Computed values

| Formula | Symmetry | Method | Largest atom-resolved magnetic moment [Bohr magnetons] | Saturation magnetic polarisation Js [T] | Magnetic energy difference ΔE = E_other − EFM (lowest-energy other order) [meV per magnetic atom] |
|---|---|---|---|---|---|
| Fe2OF4 | Pmma | r²SCAN+U | 4.01 | 0.00 | -167.3 |